Compound & Space group & Case & Functional & Remark & Result \\
\hline
L12 FePt3 & Pm-3m & +3% uniaxial deformation along [110] & HSE & not the ground state & theoretical band gap 0.0 eV \\
Mg2Cd2HgTe5 & R3m & - & r²SCAN & - & lowest optical phonon at the zone centre (negative if imaginary) 18.64 cm⁻¹; lattice thermal conductivity across the c axis at 300 K 2.817 W/(m K) \\
wurtzite BAs & P63mc & - & r²SCAN & - & energy of formation -0.1 eV per atom \\
Co2NiAl3 & C2/m & - & r2SCAN+rVV10 & - & theoretical band gap 0.0 eV \\
TaNbMoAl & P4mm & - & WC & - & density of states within about 0.2 eV of the Fermi level 0.656 states/eV per atom; mean Fermi velocity 3.389 10⁵ m/s \\
half-Heusler HfIrBi & F-43m & - & r²SCAN & - & volume 22 Å³ per atom \\
ordered InAs0.25Sb0.75 & R3m & - & HSE & - & volume 33 Å³ per atom \\
CrB-type NbB & - & +1.6% biaxial strain parallel to (001) & optB88-vdW & - & density of states within about 0.2 eV of the Fermi level 0.256 states/eV per atom; mean Fermi velocity 5.696 10⁵ m/s; energy relative to the unstrained cell 9.888 meV/atom; mean in-plane stress, positive in tension 8.211 GPa \\
CrB-type YGe & - & - & r²SCAN & - & energy of formation -1.0 eV per atom \\
Cs2CdZrO4 & I-4 & - & MACE-MPA-0 (machine-learned potential) & - & bulk modulus 31 GPa \\
Co3PtGeSi3 & R3 & - & r²SCAN & without LO-TO splitting & top optical phonon 388 cm⁻¹ \\
NaCdIrH6 & F-43m & - & r²SCAN & - & hole mass (harmonic mean over directions) 1.075 m_e \\